Calculated properties

Compound	System	Method	Remark	Result
adsorbate-free W(110)	band of the C-H stretch of CH bonded to two C and two W (mixed with the C-H stretch of CH bonded to two C and W; one mode per cell) at the reacting site after the step aniline → NHPh* + H* (aniline dissociates at a bond to H), lateral cell size 1.1 nm²	rev-vdW-DF2	the product may have lower forms	average bond length for the stretching mode 1.101 Å
amorphous indium zinc oxide with an atomic In:Zn ratio of 2:1	Zn atom (bonded to 4 O at 1.91 to 2.07 Å), pristine, quenched model 4	LAK on r²SCAN geometries	such values missed their lab check; a learned potential made the glass	C_Q (e²qQ/h) of ⁶⁷Zn -23.9 MHz